DFT results

crystal & symmetry & case & method & remark & result & experiment \\
\hline
hexagonal Sb$_{3}$Te$_{4}$ & P6$_{3}$/m, No. 176 & - & PBEsol+D4+SOC & - & density of states within about 0.4 eV of the Fermi energy 0.492 states/eV per atom & - \\
tetragonal MnAuHf & I4mm, No. 107 & - & HSE06 & not the ground state & density of states within about 0.4 eV of the Fermi energy 0.373 states/eV per atom; maximum atom-resolved spin moment 4.186 μB & - \\
trigonal PtSSe & P3m1, No. 156 & under biaxial strain of -1.5% in the (0001) plane & rev-vdW-DF2 & - & density of states within about 0.4 eV of the Fermi energy 0.201 states/eV per atom; strain energy 4.641 meV per atom; mean in-plane stress (negative in compression) -2.602 GPa & - \\
orthorhombic PtCr & Pmma, No. 51 & under biaxial strain of -3% in the (001) plane & MS2 & - & density of states within about 0.4 eV of the Fermi energy 0.745 states/eV per atom; maximum atom-resolved spin moment 2.313 μB & unstrained PtCr (P4/mmm): ordered moment 2.2 μB (for Cr, neutron diffraction) \\